compound & space group & case & theory & remark & result \\
\hline
Al$_3$Ni$_2$ & P$\bar{3}$m1, no. 164 & argon hopping between interstitial positions & PBEsol on rescaled r2SCAN geometries & not checked against measurements; reaching this path from the most stable site may cost more & classical energy barrier to three-dimensional migration (no ZPE) 3.12 eV; migration energy E$_m$ for three-dimensional diffusion including r2SCAN ZPE 3.10 eV \\
Mo2C & Pbcn & S migration by the interstitial mechanism, at rest S takes a site of C and pushes that atom out & DFT-r2SCAN & not checked against measurements; the lowest interstitial has a host atom off its site, which may take a high barrier to reach; in the undisturbed crystal it would dissolve less, bind to vacancies more strongly and perhaps move faster; reaching this path from the most stable site may cost more & classical energy barrier to three-dimensional migration (no ZPE) 2.54 eV; E$_m$ (3D diffusion, with ZPE) 2.53 eV \\
CW & P$\bar{6}$m2, no. 187 & boron hopping between interstitial positions, along the migration path, B displaces a host C atom and occupies its site & PBEsol on rescaled r2SCAN geometries & not checked against measurements; a lower path may have been missed & classical energy barrier to three-dimensional migration (no ZPE) 5.59 eV; migration energy E$_m$ for three-dimensional diffusion including r2SCAN ZPE 5.58 eV \\
Ni$_3$Si & Pm$\bar{3}$m, no. 221 & chlorine hopping between interstitial positions & PBEsol on rescaled r2SCAN geometries & not checked against measurements; the small cell strains the interstitial, raising its energy; the small cell strains the saddle, raising its energy; reaching this path from the most stable site may cost more & classical energy barrier to three-dimensional migration (no ZPE) 0.15 eV; migration energy E$_m$ for three-dimensional diffusion including r2SCAN ZPE 0.13 eV \\